DFT results

Q: What does PBEsol give for L12 AuCu$_{3}$ (constrained to the PdCu$_{3}$ lattice)?
A: The mean density of states in a window of roughly ±0.2 eV centred on E$_{F}$ is 0.266 states/eV per atom.

Q: What does PBEsol give for MoNbRe2 in C2/m?
A: The mean density of states in a window of roughly ±0.2 eV centred on E$_{F}$ is 0.740 states/eV per atom and the ⟨v$_{F}$⟩ is 6.247 10⁵ m/s.

Task: estimate the PBEsol result for Sc2RuBiO6 in R3 (+1.5% biaxial strain in the (0001) plane, other dimensions held).
Answer: mean density of states in a window of roughly ±0.2 eV centred on E$_{F}$ 0.505 states/eV per atom, DOS spin polarization near E$_{F}$ -98.30 % and highest spin moment of any atom 0.815 μB

Q: What does PBEsol give for Ag$_{3}$Cu$_{3}$Sn$_{2}$ in Pmm2, no. 25 (-3% biaxial (001) strain at constant perpendicular cell length) (remark: doubtful: the k-mesh, or the interpolation on it, may be too coarse)?
A: The mean density of states in a window of roughly ±0.2 eV centred on E$_{F}$ is 0.260 states/eV per atom.

Task: estimate the revTPSS result for PbSrRu$_{2}$O$_{6}$ in Imm2, no. 44.
Answer: mean density of states in a window of roughly ±0.2 eV centred on E$_{F}$ 0.399 states/eV per atom, DOS spin polarization near E$_{F}$ -37.89 % and highest spin moment of any atom 1.279 μB

Task: estimate the LAK result for Ir$_{3}$Te$_{5}$Se in Cm, no. 8 (under biaxial strain of +1.6% in the (010) plane).
Answer: mean density of states in a window of roughly ±0.2 eV centred on E$_{F}$ 0.192 states/eV per atom, strain energy per atom 6.564 meV per atom and direction-averaged in-plane stress σ$_{ip}$ (positive for tension) 2.638 GPa

Task: estimate the PW91 result for W2MoC3 in P-6m2 (+2% uniaxial strain along [11-20]).
Answer: mean density of states in a window of roughly ±0.2 eV centred on E$_{F}$ 0.183 states/eV per atom

Q: What does SCAN give for ZrWSi4 in F222?
A: The mean density of states in a window of roughly ±0.2 eV centred on E$_{F}$ is 0.259 states/eV per atom.

Task: estimate the PBEsol result for AlCu in P2$_{1}$/m, no. 11 (under biaxial strain of -1% in the (010) plane).
Answer: mean density of states in a window of roughly ±0.2 eV centred on E$_{F}$ 0.202 states/eV per atom and direction-averaged in-plane stress σ$_{ip}$ (positive for tension) -2.282 GPa

Q: What does PW91 give for LaGa$_{2}$ in P6/mmm, no. 191?
A: The mean density of states in a window of roughly ±0.2 eV centred on E$_{F}$ is 0.544 states/eV per atom and the ⟨v$_{F}$⟩ is 4.641 10⁵ m/s.

Q: What does PBE give for Y2Pt2SiTe in R3m (remark: doubtful)?
A: The mean density of states in a window of roughly ±0.2 eV centred on E$_{F}$ is 0.032 states/eV per atom.

Task: estimate the SCAN result for SiHfCN in Cm, no. 8 (remark: doubtful).
Answer: mean density of states in a window of roughly ±0.2 eV centred on E$_{F}$ 0.107 states/eV per atom

Q: What does LDA give for AuAl in Fd-3m?
A: The mean density of states in a window of roughly ±0.2 eV centred on E$_{F}$ is 0.516 states/eV per atom and the ⟨v$_{F}$⟩ is 8.179 10⁵ m/s.

Task: estimate the optB88-vdW result for NbWS4 in Cm (-1.2% biaxial strain in the (100) plane).
Answer: mean density of states in a window of roughly ±0.2 eV centred on E$_{F}$ 0.476 states/eV per atom

Task: estimate the PBE result for ZrC in Fm$\bar{3}$m, no. 225 (constrained to the TiC lattice).
Answer: mean density of states in a window of roughly ±0.2 eV centred on E$_{F}$ 0.126 states/eV per atom

Q: What does PBE give for IrNi3Si4 in Pm?
A: The mean density of states in a window of roughly ±0.2 eV centred on E$_{F}$ is 0.277 states/eV per atom.